Computed values

crystal; symmetry; functional; result
FeMn3Si4; R3; DFT-PBE; "electronic DOS in a window of about ±0.2 eV centered on the Fermi energy 0.648 states/eV per atom; spin polarisation near the Fermi level -57.31 %; maximum atom-resolved spin moment 0.959 μ_B"
YLuSi2O7; C2; MACE-MPA-0+D3(BJ) (machine-learned potential); incompressibility 144 GPa
Lu2ScAlO6; R3; DFT-PBEsol; "direction-averaged hole mass m_h (harmonic mean) 2.232 m_e; relative energy vs. the R-3 ordering with 73% heteroatomic pairs 34.58 meV per atom"
ordered Hf0.5Zr0.5O2; I-4m2; DFT-PBE; calculated band gap E_g 4.13 eV